DFT results

organosilicate glass (SiCOH) with one methyl group to each Si (modelled as Si22C22O33H66), reaction Si-O + NH3 → Si-NH2 + H-O of one molecule with one Si-O bond, at one 1.63 Å bond picked for a low transition state, with the attacked Si bonded to 3 O and 1 C, and the leaving O to 2 Si at an angle of 140° to the bond
functional: r2SCAN+rVV10
remark: barely checked against measurements; the glass is a bond-switching model; probably about 0.2 eV too low, to judge by coupled cluster on molecules
ETS (vs. free gas + empty glass): 0.99 eV